Computed values

With r²SCAN+rVV10 with HSE06 band edges, we obtain for the TiAl(101)/Zr-terminated CaZrO3(010) interface a φ_Bn of 1.58 eV.

With r²SCAN+rVV10 with HSE06 band edges, we obtain for SnO2(110) (P42/mnm) covered by MoTe2(001) (P21/m) (remark: this method failed a lab check: a barrier's change between two metals on one substrate) a φ_Bn of -0.319 eV and a φ_Bp of 3.17 eV.

Measurements on Pd on ZnS find a Schottky barrier for electrons of 1.87 eV (300 K). With r²SCAN+rVV10 with HSE06 band edges, we obtain for Fm-3m Pd(110) on F-43m ZnS(110) (remark: this method failed a lab check: a barrier's change between two metals on one substrate) a φ_Bn of 1.59 eV and a φ_Bp of 1.82 eV.

Calculations on the Ir(001)/HfSiO4(101) interface with r²SCAN+rVV10 with HSE06 band edges yield a φ_Bn of 3.88 eV.